{"compound": "•Ge≡Si3 dangling-bond center close to the SiO₂/relaxed Si₀.₇₅Ge₀.₂₅(001) interface", "system": "0.5 Å into the Si0.75Ge0.25 from interface 2, total charge +1, reaction: Ge-H + H in a bond of the channel → bare Ge + H2", "method": "DFT-r2SCAN", "remark": "one path at one site in one model; may include a change elsewhere in the stack; the reactants have a lower arrangement; the same calculation in HSE06 missed its lab check", "forward barrier [eV]": 1.38, "reaction energy (final less initial state) [eV]": 0.82}
{"compound": "regular Al-O bond adjacent to the Al₂O₃/4H-SiC(0001) interface", "system": "1.3 Å into the amorphous Al2O3 from interface 1, the Si face, (0001), of 4H-SiC against Al2O3, total charge 0, reaction: among the atoms of Al-O + HF, a step that breaks O-H and forms O-H", "method": "DFT-r2SCAN", "remark": "one path at one site in one model; a more direct path may be much lower; not checked against measurements", "forward barrier [eV]": 1.10, "reverse barrier [eV]": 0.71}